Computed values

Q: What does RPBE//rev-vdW-DF2 give for the reaction CH2NH2* → CH2NH* + H* on Al/Ir-terminated IrAl(110) (remark: not checked against measurements)?
A: The ΔE_rxn (species adsorbed separately) is -0.05 eV.

Task: estimate the RPBE//rev-vdW-DF2 result for *SiH₂N(C(CH₃)(NCH₃))(CH₃) → *SiHN(C(CH₃)(NCH₃))(CH₃) + *H on RuSi(110) (CsCl type, Ru/Si-term.) (remark: not checked against measurements).
Answer: ΔE_rxn (species adsorbed separately) 0.19 eV

Q: What does HSE06-D3(BJ)//r2SCAN+rVV10 give for the reaction [C11H19O2]* + HfCp(NMe2)3 → NMe2* + [C11H19O2]Hf(C5H5)(NMe2)2* (HfCp(NMe2)3 = (cyclopentadienyl)tris(dimethylamido)hafnium) at a full inhibitor layer of 2,2,6,6-tetramethyl-3,5-heptanedione (enol) (bound by Hthd + OH* → C11H19O2* + H2O; 1.4 per nm²), less one molecule per cell, on amorphous SiO2 with 4.1 OH per nm² (1.45 nm² cell) (remark: not checked against measurements; one patch of a glass that a learned potential made; other bonds change too; the slab has a lower form)?
A: The ΔE_rxn (separated reactants → adsorbed products) is -2.07 eV.

Task: estimate the optB88-vdW//rev-vdW-DF2 result for the reaction CHC* + O* → C2* + OH* on Mo(110) (remark: not checked against measurements).
Answer: ΔE_rxn (species adsorbed separately) 0.97 eV

Task: estimate the RPBE//rev-vdW-DF2 result for the reaction Ir(CH2CHCHCH2)(Cp)* → Ir(cyclo[CCHCHCHCH])(CH2CHCHCH2)* + H* on Ir(211) (remark: this method puts whole depositions too far uphill).
Answer: ΔE_rxn (species adsorbed separately) -2.00 eV

Task: estimate the r2SCAN+rVV10//rev-vdW-DF2 result for the reaction Mo((CH3)3CNH)((CH3)3CN)(NH3)* → Mo((CH3)3CNH)((CH3)3CN)(NH2)* + H* on Mo/N-terminated β-Mo2N(001) (remark: this method puts whole depositions too far uphill; the program warned about an electronic state).
Answer: ΔE_rxn (species adsorbed separately) -0.77 eV

Q: What does optB88-vdW//rev-vdW-DF2 give for the decomposition of surface-bound CH₂C to surface-bound CHC and hydrogen adatom on Ru(101̄5) (remark: not checked against measurements)?
A: The ΔE_rxn (species adsorbed separately) is -0.47 eV.

Q: What does RPBE//rev-vdW-DF2 give for Cl transfer from adsorbed Al(CH₃CH(CH₂)CH₃)3Cl to the Al-terminated Al₃Ta(110) surface to leave adsorbed Al(CH₃CH(CH₂)CH₃)3 (remark: this method puts whole depositions too far uphill)?
A: The ΔE_rxn (species adsorbed separately) is 0.33 eV.

Task: estimate the optB88-vdW//rev-vdW-DF2 result for the reaction Al(CH3)BrCl* → AlBrCl* + CH3* on Al-terminated Al3Ti(110) (remark: this method puts whole depositions too far uphill).
Answer: ΔE_rxn (species adsorbed separately) 0.35 eV

Q: What does rev-vdW-DF2 give for the carbon-depositing step CCCC* → CCC* + C* on mixed aluminum/nickel-terminated NiAl(110) (remark: not checked against measurements)?
A: The ΔE_rxn (species adsorbed separately) is 0.03 eV.

Q: What does RPBE//rev-vdW-DF2 give for CH₃NH₂* → CH₃* + NH₂* on Si-terminated IrSi(011) (b < a < c) (remark: not checked against measurements)?
A: The ΔE_rxn (species adsorbed separately) is -0.75 eV.

Task: estimate the rev-vdW-DF2 result for the reaction Ti(CH3NCH2)* → Ti* + CH3NCH2* on Si-terminated C54-TiSi2(111) (remark: this method puts whole depositions too far uphill).
Answer: ΔE_rxn (species adsorbed separately) 0.10 eV